Calculated properties

1. BaGa₂SiS₆ in P1: r2SCAN+rVV10 net magnetic moment μ 0.00 Bohr magnetons per atom
2. iridarsenite (iridium diarsenide), temperature: 300: r²SCAN τ_4ph⁻¹/τ_tot⁻¹ for heat-carrying modes (r2SCAN-BTE, T = 300 K) 2 %, phonon MFP at 50% of cumulative κ_L at 300 K from the Boltzmann transport equation with r2SCAN 132.1 nm
3. elpasolite Cs₂NaLaI₆: time-dependent LDA main EELS peak energy (TDDFT) 17.0 eV
4. iron nickel phosphide FeNiP₄ in P2₁: HSE calculated direct band gap 1.03 eV
5. intermetallic LaPdIn₄ in Cmcm: r²SCAN formation energy from the elements -0.64 eV/atom
6. potassium scandium selenide KScSe₂ in R-3m, gap: own, wavelength: 589, thickness: 500: r2SCAN+rVV10 birefringence at 589 nm 0.473
7. LiSr2Be(B2O5)(BO3) in P21/c: r²SCAN calculated direct band gap 5.49 eV
8. NaBaCuO3 in Cmcm: HSE calculated VBM–CBM gap 1.71 eV
9. sodium cadmium phosphide NaCdP in Pnma: HSE net magnetic moment μ 0.00 Bohr magnetons per atom
10. NaTl3 in P2/m: r²SCAN ω_max(Γ) without LO-TO splitting 128 cm-1, lowest optical phonon frequency -7 cm-1
11. sodium lithium terbium chloride Na₂LiTbCl₆ in R3: GGA-PBEsol V/N 24.2 Å³ per atom
12. LuThRh8B8 in P-4m2: r²SCAN B_0 248 GPa
13. HgWO4 in C2/c: an independent-particle absorption spectrum (r2SCAN, shifted to HSE06's gap) birefringence at 589 nm 0.265, optical constant n at 589 nm 2.24, calculated absorption onset offset E_onset − E_g 0.40 eV
14. K2SiP2 in Ibam: r2SCAN+rVV10 pressure coefficient of the mean refractive index 11.93 10⁻³ per GPa, largest stress-optical coefficient 28.5 per TPa, highest AO figure of merit for longitudinal acoustic waves 17.96 10⁻¹⁵ s³/kg, maximum Brillouin figure of merit n⁷p²/(ρv) 977 10⁻⁹ m² s/kg
15. calcium tantalum oxynitride (CaTaO₂N) in Cc: r2SCAN+rVV10 net magnetic moment μ 0.00 Bohr magnetons per atom
16. cadmium tetraphosphide (CdP₄) in P2₁/c: an independent-particle absorption spectrum (r2SCAN+rVV10, shifted to HSE06's gap) birefringence at 589 nm 0.309, optical constant n at 589 nm 3.81, calculated absorption onset offset E_onset − E_g 0.27 eV
17. intermetallic Hf₂TcIr in Fm-3m: r²SCAN mass per unit volume 15.66 g cm⁻³, energy relative to the most stable decomposition products -88 meV per atom, cohesive energy (E_coh) 7.45 eV/atom, electronic DOS g(E_F) 0.15 per eV per atom
18. Janus SnSeS in P3m1: r2SCAN+rVV10 with independent particles and HSE06's gap, at 589 nm refractive-index anisotropy Δn at 589 nm (when below the direct energy gap) 0.092, sub-direct-gap refractive index n(589 nm) 3.27
19. yttrium nickel carbide Y₃Ni₃C₂ in P-4m2: PBEsol, at 300 K with vibrations V(300 K) from PBEsol including phonons 16.14 Å³ per atom
20. thallium neodymium telluride TlNdTe₂ in R-3m: HSE (remark: 4f levels left out) calculated direct band gap 1.82 eV
21. CaAg3(CN)5 in Pm: r²SCAN formation energy from the elements 0.17 eV/atom
22. intermetallic K₂NaBa₂Bi₃ in I-42m: HSE calculated direct band gap 0.06 eV
23. BaTe₂Br in Cmcm: r2SCAN+rVV10 mass per unit volume 5.79 g cm⁻³, energy relative to the most stable decomposition products 47 meV per atom, cohesive energy (E_coh) 3.63 eV/atom, electronic DOS g(E_F) 0.17 per eV per atom
24. sodium manganese gold arsenide NaMn₂AuAs₂ in I4mm: r2SCAN+rVV10 V/N 22.3 Å³ per atom